{"compound": "CaAlAsO", "space_group": "P63mc", "system": "(11-20) surface, 3.9 Å film", "method": "GGA-PBEsol", "VBM depth below vacuum [eV]": 4.85}
{"compound": "AlB2-type ZrB2", "space_group": "P6/mmm", "system": "Ru substituting for Zr, 1 in 8", "method": "GGA-PBEsol", "density of states within about 0.4 eV of the Fermi energy [states/eV per atom]": 0.232}
{"compound": "vanadium nickel silicide VNiSi", "space_group": "Pnma", "system": "(100) facet, 8.9 Å film", "method": "GGA-PBEsol", "average nearest-neighbor distance ⟨dNN⟩ [angstrom]": 2.313, "film thickness t from the outermost nuclear positions [angstrom]": 8.586, "smallest interatomic separation [angstrom]": 2.216}
{"compound": "CdHgSeTe", "space_group": "P3m1", "system": "neutral Te-on-Cd antisite (next to 4 Se), 32-atom cell, from the pure elements", "method": "MACE-MPA-0 (machine-learned potential)", "formation energy E_f [eV]": 1.95}
{"compound": "(100)-oriented Ga2 Mg1 N4 Si1 surface", "space_group": "I-42m", "system": "9.1 Å film", "method": "r²SCAN", "specific surface energy [J m-2]": 3.50}
{"compound": "Ge7 Se7 Sn1 Te1", "space_group": "Pmm2", "method": "HSE06", "theoretical widest gap in the density of states around EF [eV]": 0.261, "theoretical E_gap (HOMO-LUMO) [eV]": 0.261}
{"compound": "intermetallic Nb2VAu", "space_group": "P4/mmm", "method": "HSE06", "formation energy [eV per atom]": -0.07}
{"compound": "Zr3VIn2C2", "space_group": "P3m1", "method": "MACE-MPA-0 (machine-learned potential)", "lowest optical-branch frequency at the BZ center (negative for an imaginary mode) [cm⁻¹]": 57.69}
{"compound": "Rb2MnSe2", "space_group": "Ibam", "system": "neutral Rb vacancy, 30-atom cell", "method": "HSE06", "remark": "not the ground state", "theoretical widest gap in the density of states around EF [eV]": 2.271, "theoretical E_gap (HOMO-LUMO) [eV]": 0.087, "total magnetization of the cell [μB]": 29, "maximum site-projected spin moment [μB]": 4.464}
{"compound": "(11-20)-oriented intermetallic Sc4Pt2AuAg surface", "space_group": "R-3m", "system": "11.7 Å film", "method": "LDA", "density of states within about 0.2 eV of the Fermi energy [states/eV per atom]": 0.764}
{"compound": "SrRh2SiGe", "space_group": "P4/nmm", "system": "(110) surface, 4.2 Å film", "method": "HSE06", "remark": "doubtful: it includes the strain energy of another functional's geometry", "specific surface energy [J m-2]": 1.10}
{"compound": "vanadium disilicide", "space_group": "P3212", "system": "lead atom occupying a vanadium lattice site, 1 in 9", "method": "HSE03+SOC", "density of states within about 0.4 eV of the Fermi energy [states/eV per atom]": 0.347}